DFT results

[HSE12s] Co2AgCu(11-20) in R3m, No. 160, 6.5 Å thick: D(E) averaged from about 0.2 eV below to about 0.2 eV above E_F = 0.228 states/eV per atom, spin polarization near the Fermi level = 12.15 %, largest atomic spin magnetic moment = 2.417 μB
[GGA-PBEsol] Au5Ag(010) in Cmmm, No. 65, 12.4 Å thick: D(E) averaged from about 0.2 eV below to about 0.2 eV above E_F = 0.327 states/eV per atom
[WC] AuAl8(100) in I4/mmm, No. 139, 8.5 Å thick (remark: doubtful): D(E) averaged from about 0.2 eV below to about 0.2 eV above E_F = 0.381 states/eV per atom
[HISS] Y3Ru2Zn(110) in P4/mmm, No. 123, 9.6 Å thick (remark: doubtful): D(E) averaged from about 0.2 eV below to about 0.2 eV above E_F = 0.598 states/eV per atom
[r2SCAN+SOC] TiW4(101) in I4/m, No. 87, 8.6 Å thick: D(E) averaged from about 0.2 eV below to about 0.2 eV above E_F = 0.803 states/eV per atom
[HSE06] SrRhNiGa2 in I-4m2, No. 119: D(E) averaged from about 0.2 eV below to about 0.2 eV above E_F = 0.289 states/eV per atom
[HISS] RhNi2Al3(110) in P4/mmm, No. 123, 12.3 Å thick: D(E) averaged from about 0.2 eV below to about 0.2 eV above E_F = 0.295 states/eV per atom
[GGA-PBEsol] Ag3Cu(10-10) in P63/mmc, No. 194, 9.7 Å thick: D(E) averaged from about 0.2 eV below to about 0.2 eV above E_F = 0.279 states/eV per atom
[r2SCAN+SOC] CaRhBi(010) in Pnma, No. 62, 4.7 Å thick: D(E) averaged from about 0.2 eV below to about 0.2 eV above E_F = 0.619 states/eV per atom
[MGGAC] SrRhGe3 in I4mm, (100) surface, 6.6 Å film: D(E) averaged from about 0.2 eV below to about 0.2 eV above E_F = 0.459 states/eV per atom
[r²SCAN] Pt5Ni4 in C2/m, No. 12: D(E) averaged from about 0.2 eV below to about 0.2 eV above E_F = 1.078 states/eV per atom, spin polarization near the Fermi level = -65.50 %, largest atomic spin magnetic moment = 0.973 μB
[HSEsol] La3Al2Sn2 in Immm, (100) surface, 4.4 Å film: D(E) averaged from about 0.2 eV below to about 0.2 eV above E_F = 0.957 states/eV per atom
[LDA] AgAl(110) in P4/mmm, No. 123, 10.1 Å thick (remark: doubtful): D(E) averaged from about 0.2 eV below to about 0.2 eV above E_F = 0.389 states/eV per atom
[HISS+SOC] YSc5S6 in C2/m, (010) surface, 16.5 Å film: D(E) averaged from about 0.2 eV below to about 0.2 eV above E_F = 0.330 states/eV per atom
[mBEEF] Pt3Sn4(001) in C2/m, No. 12, 10.8 Å thick: D(E) averaged from about 0.2 eV below to about 0.2 eV above E_F = 0.493 states/eV per atom
[LDA] Y4PtZn2Al in R-3m, No. 166: D(E) averaged from about 0.2 eV below to about 0.2 eV above E_F = 0.550 states/eV per atom
[GGA-PBEsol] Hf3Al2(100) in P42/mnm, No. 136, 11.2 Å thick: D(E) averaged from about 0.2 eV below to about 0.2 eV above E_F = 1.123 states/eV per atom
[GGA-PBEsol] MnRhCoSi in F-43m, No. 216: D(E) averaged from about 0.2 eV below to about 0.2 eV above E_F = 0.272 states/eV per atom, Fermi-surface average of v_F = 5.886 10⁵ m/s, spin polarization near the Fermi level = 84.26 %, polycrystalline shear modulus in the Voigt-Reuss-Hill approximation = 91.05 GPa, isotropic Young's modulus in the Voigt–Reuss–Hill (VRH) scheme = 242.1 GPa, C11 = 319.6 GPa
[HSE06] Nb5Mo4Ru(110) in P4/mmm, No. 123, 9.0 Å thick: D(E) averaged from about 0.2 eV below to about 0.2 eV above E_F = 0.653 states/eV per atom
[r²SCAN] TiNbMo4(010) in Cmmm, No. 65, 14.3 Å thick (remark: doubtful): D(E) averaged from about 0.2 eV below to about 0.2 eV above E_F = 1.132 states/eV per atom
[LDA] Mg2InBi(100) in Pmmn, No. 59, 10.5 Å thick (remark: doubtful: the cell's symmetry or starting geometry may have kept it from a lower structure): D(E) averaged from about 0.2 eV below to about 0.2 eV above E_F = 0.409 states/eV per atom
[MS-PBEl] SrAl in P63/mmc: D(E) averaged from about 0.2 eV below to about 0.2 eV above E_F = 0.538 states/eV per atom
[r²SCAN] RuCo5Ni(11-20) in R3m, No. 160, 5.0 Å thick: D(E) averaged from about 0.2 eV below to about 0.2 eV above E_F = 0.908 states/eV per atom, spin polarization near the Fermi level = -43.10 %, largest atomic spin magnetic moment = 2.079 μB
[LDA] MoNi2Zn in P4/mmm: D(E) averaged from about 0.2 eV below to about 0.2 eV above E_F = 0.716 states/eV per atom, Fermi-surface average of v_F = 3.569 10⁵ m/s